Simulation summary

Within DFT (r2SCAN), a regular Si atom (as a self-trapping site) near the interface of HfO2/SiO2 on Si(001) (2.5 Å into the amorphous SiO2 from interface 4, the lower (001) face of Si against SiO2, at a site bonded to 4 O, Fermi level at the VBM of Si) (remark: one site in one model; not checked against measurements) is found to have a formation energy from the neutral site as built (charge 0) of 0.00 eV.
A Zn atom (bonded to 4 O; 3.82 Å from the defect) at an O vacancy (charge 0; the missing O was bonded to 3 In and 1 Ga; nearest metals Ga at 1.5 Å, In at 2.2 Å, In at 2.2 Å, In at 2.8 Å and In at 3.6 Å) in non-crystalline In–Ga–Zn oxide with [In]:[Ga]:[Zn] = 10:1:1 was studied in DFT (r2SCAN) (remark: not checked against measurements; a learned potential made the glass; the structure isn't a minimum in HSE06; includes a lasting rearrangement of the glass; with the core hole its sign may differ), where its initial-state Zn 1s binding-energy shift (relative to its element's mean in the defect-free film) equals 0.15 eV and its initial-state Zn 1s binding-energy shift (relative to the same atom without the defect) equals -0.19 eV.
Within hybrid DFT (HSE06), the H_i-V_B complex in BN (space group F-43m) (charge +1, spin 3/2, about C3v symmetry, nucleus: N with 3 B at 1.53 Å, with the most spin, mean of 3 alike) (remark: a state with opposed spins is lower; not HSE06's ground state) is found to have an isotropic ¹⁴N hyperfine coupling a of 12.1 MHz, an axial ¹⁴N hyperfine coupling b (A∥ = a + 2b) of 12.3 MHz, a quadrupole coupling eQVzz/h of ¹⁴N of 3.39 MHz, a field-gradient asymmetry η of 0.00, a net spin on the atom (in its Voronoi cell) of 0.694 electrons and a net s spin on the atom (in its PAW sphere) of 0.022 electrons.
The reaction Cd(HCOO)* + F* → Cd vacancy + CdF(HCOO)(g) at a top Cd atom (originally bonded to 7 F) on CdF2(111) (1.50 nm² cell) was studied in RPBE//r2SCAN+rVV10 (remark: not checked against measurements; a state may be metastable), where its desorption energy of the etch product equals 2.03 eV.
Within r2SCAN molecular dynamics, one impact of a neutral 15 eV Ar atom on clean Si0.5Ge0.5(100) with the p(2×2) buckled-dimer reconstruction (incident along the normal, on a line that passes 0.80 Å from Ge at the top and 1.81 Å from Ge 1.5 Å below the top, slab at 0 K, depths below the host's highest atom, negative above it) (remark: one trajectory, not a mean) is found to have a kinetic energy of the slab (at 51.5 fs) of 8.30 eV, a kinetic energy of the slab (at 64.9 fs) of 8.60 eV, a kinetic energy of the slab (at 91.4 fs) of 5.69 eV, a kinetic energy of the slab (at 123.9 fs) of 4.08 eV, a kinetic energy of the slab (at 174.9 fs) of 3.34 eV and a kinetic energy of the slab (at 204.9 fs) of 2.76 eV.
Within r2SCAN ΔSCF, the K_i-Al_Si complex in alpha-quartz SiO2 (charge 0, atom: K with 8 O at 2.38 to 3.01 Å, 1 Al at 2.94 Å and 1 Si at 2.97 Å, part of the defect) (remark: such values missed their lab check, which had only other elements) is found to have a core-level K 2p binding-energy shift (relative to interstitial K at charge +1) of -1.06 eV, an initial-state part of the K 2p shift (relative to interstitial K at charge +1) of -1.05 eV and a final-state (screening) part of the K 2p shift (relative to interstitial K at charge +1) of -0.01 eV.
Within r2SCAN + one-dimensional multiphonon theory with HSE06 coupling, the Ga_Si-Al_Si complex in Si (net spin 1 μB at charge -1 and 0 μB at charge -2) (remark: the pair isn't bound at some charges; such values missed their lab check badly, and real capture can be far faster) is found to have a direct multiphonon capture cross-section at 300 K (electron capture at charge -1) of 1.6e-18 cm².
Within HSE06 on r2SCAN geometries, an O atom (bonded to 3 Ga; 2.09 Å from the defect) at interstitial H (charge -1; as a hydroxyl; nearest metals Ga at 2.4 Å, In at 2.8 Å, Ga at 2.9 Å, Ga at 3.1 Å and Ga at 3.4 Å) in amorphous indium gallium oxide with an atomic In:Ga ratio of 1:2 (remark: such values missed their lab check; a learned potential made the glass; metals trap two of the electrons, and in HSE06 such forms are almost never as stable as charge +1) is found to have a quadrupole coupling C_Q of ¹⁷O of 4.39 MHz.
Within CCSD(T)//ωB97X-D3(BJ), the protonolysis reaction MoF5(g) + N2H4(g) → Mo(NH2NH)F4(g) + HF(g) (remark: the same calculation in ωB97M-V missed its lab check on transition metals' reaction enthalpies) is found to have a reaction enthalpy at 298 K of -59.5 kJ/mol.
Within r2SCAN-D4/SMD//B3LYP-D4 with 12 explicit outer waters, the acid dissociation [Ge(C2O4)2(H2O)2] ⇌ [Ge(C2O4)2(OH)(H2O)]⁻ + H⁺ in water (ligand, in any protonation state: oxalate) (remark: the same calculation in ωB97M-V/SMD missed its lab check; the method's mean absolute error on like measurements is 2.6 log units) is found to have a pKa at 25 °C of 2.2.
A Ga atom (bonded to 4 O; 2.70 Å from the defect) at an O vacancy (charge +2; the missing O was bonded to 1 In and 2 Ga; nearest metals Ga at 1.8 Å, In at 2.4 Å, Ga at 2.7 Å, Ga at 3.2 Å and In at 3.6 Å) in non-crystalline In–Ga–Zn oxide with [In]:[Ga]:[Zn] = 1:1:2 was studied in LAK on r2SCAN geometries (remark: such values missed their lab check; a learned potential made the glass), where its quadrupole coupling C_Q of ⁷¹Ga equals 20.0 MHz.
Interstitial Fe in monoclinic ZrO2 (space group P21/c) (in the lowest form on its migration path) was studied in DFT (PBEsol) (remark: not checked against measurements), where its relaxation volume (charge 0) equals 7.0 Å³.
An Ag atom occupying a Dy lattice site in C-type Dy2O3 (on the 8a site with 6 O neighbours at a mean 2.28 Å) was studied in hybrid DFT (HSE06), where its distance from the Ag atom to its nearest neighbour, O (charge +2) equals 2.03 Å, its displacement of the Ag atom from the lattice site (charge +2) equals 0.00 Å, its distance from the Ag atom to its nearest neighbour, O (charge +1) equals 2.05 Å, its displacement of the Ag atom from the lattice site (charge +1) equals 0.00 Å, its distance from the Ag atom to its nearest neighbour, O (charge 0) equals 2.24 Å and its displacement of the Ag atom from the lattice site (charge 0) equals 0.00 Å.
Within hybrid DFT (HSE06), the V_Ga-Hf_Ga complex in monoclinic Ga2O3 (on the Ga site with 4 O neighbours at a mean 1.84 Å and the Ga site with 4 O neighbours at a mean 1.84 Å, net spin 2 μB at charge 0 and 1 μB at charge -1) (remark: it has rearranged away from the named sites; one charge is never the lowest (negative U); the host also self-traps holes; such energies were too low in their lab check) is found to have a vertical emission energy if radiative (hole capture at charge -1) of 0.63 eV and a vertical photoionization energy (hole release from charge 0) of 3.17 eV.
An added Al atom in TiB2 (titanium boride) (space group P6/mmm) (having taken the site of one B, which it pushed off) was studied in DFT (r2SCAN), where its Bader charge of Al equals 1.95 e, its magnetic moment of Al equals 0 μB, its relaxation volume equals 20.4 Å³, its shortest Al-B distance equals 1.94 Å and its shortest Al-Ti distance equals 2.44 Å.
Within optB88-vdW//rev-vdW-DF2, the reaction Al(CH3CH(CH2)CH3)(dmap)* → Al(dmap)* + CH3CH(CH2)CH3* on Al-terminated Ni2Al3(10-11) (dmap: 1-dimethylamino-2-propoxide) (remark: this method puts whole depositions too far uphill) is found to have a reaction energy (each species adsorbed separately) of 0.02 eV.